Computed values

1. monoclinic ordered GaSb₀.₂₅P₀.₂₅As₀.₅ (#6), 1 + 1 superlattice: LDA computed bandgap energy 0.00 eV
2. Li2TaNbO6 (R3), 2 + 2 superlattice: HSE06@PBE computed bandgap energy 5.42 eV
3. ZrPtGe (F-43m): HSE03 computed bandgap energy 1.46 eV
4. PtO2, sheet, two layers, parallel, O over a deeper O: PBE+D3(BJ) computed bandgap energy 1.51 eV
5. TiSnSe4 (P2221), 2 + 2 superlattice: PBE0 computed bandgap energy 2.27 eV
6. monoclinic ordered Sn₀.₅Ge₀.₅Te₀.₅Se₀.₅ (#8), 2 + 2 superlattice: HSE06 computed bandgap energy 0.36 eV
7. YRhAs (I41md): LDA computed bandgap energy 0.00 eV
8. rhombohedral ordered MoTe₀.₅S₀.₅Se (#160), 1 + 1 superlattice: GW (G0W0 from PBE) computed bandgap energy 0.74 eV
9. Ge₂SbBiSe₅, 2D sheet, two layers, parallel, Se over Sb: HSE06 computed bandgap energy 0.76 eV
10. orthorhombic Y₂TlInO₂Se₂ (#25), 1 + 1 superlattice: PBE computed bandgap energy 0.35 eV
11. PbBr2, sheet: rev-vdW-DF2 computed bandgap energy 2.78 eV
12. CuPt-ordered In₀.₅Ga₀.₅Sb: SCAN computed bandgap energy 0.00 eV [experiment: In0.5Ga0.5Sb (alloy, F-43m): band gap 0.43 eV]
13. trigonal Pd₃CoSeSTe₂ (#156), 1 + 1 superlattice: PBEsol+SOC computed bandgap energy 0.00 eV
14. BiAsSe₂Te, 2D sheet, two layers, turned 180°, Te over Bi: PBE+D3(BJ) computed bandgap energy 0.44 eV
15. calcium chloride, 2D sheet: r2SCAN+D3(BJ) computed bandgap energy 6.39 eV
16. trigonal InAl₂As₂P (#156): HSEsol computed bandgap energy 2.06 eV
17. trigonal NbWSe₂S₂ (#156), 4 + 4 superlattice: PBE computed bandgap energy 0.00 eV
18. cubic ordered Y₃Al₀.₅Ga₀.₅C (#225), 1 + 1 superlattice: PBEsol computed bandgap energy 0.00 eV
19. monoclinic ordered Ta₀.₅Nb₀.₅WS₂Se₂ (#6), 1 + 1 superlattice: r2SCAN computed bandgap energy 0.00 eV
20. molybdenum diselenide, 2D sheet, two layers, parallel, Se over Se: PBE computed bandgap energy 1.44 eV
21. wurtzite indium antimonide (#186): PBEsol+D3(BJ) computed bandgap energy 0.00 eV [experiment: InSb (sphalerite, F-43m): band gap 0.17 eV (300 K, direct)]
22. monoclinic ordered Hf₁.₅Zr₀.₅SiN (#6): LDA computed bandgap energy 0.00 eV
23. wurtzite indium nitride: r2SCAN (remark: doubtful: the gap is so narrow that the bands may be crossed or inverted) computed bandgap energy 0.11 eV [experiment: band gap 0.7 eV (300 K, direct)]
24. orthorhombic TiSiS₄ (#65): PW91 computed bandgap energy 0.00 eV
25. monoclinic FeCoPt₂B₄ (#6): PW91 computed bandgap energy 0.00 eV
26. MgTlH3 (Pm-3m): PBE0@PBE computed bandgap energy 2.04 eV
27. rhombohedral HfSnH₄ (#166): r2SCAN+SOC computed bandgap energy 0.00 eV
28. tetragonal yttrium tantalate (#119): HSE06@PBE computed bandgap energy 4.33 eV [experiment: YTaO4 (phase not stated): optical gap 5.0 eV (luminescence excitation spectrum)]
29. FeTeS (Pmn21): HSEsol computed bandgap energy 1.18 eV
30. molybdenum disulfide, 2D sheet, two layers, turned 180°, S over a hollow: HSE06 computed bandgap energy 1.76 eV
31. Sb₂Se₂Te, 2D sheet, two layers, parallel, Se over Te: HSE06 computed bandgap energy 0.90 eV
32. tetragonal ordered AlSb₀.₅As₀.₅ (#115), 1 + 1 superlattice: PBEsol computed bandgap energy 0.62 eV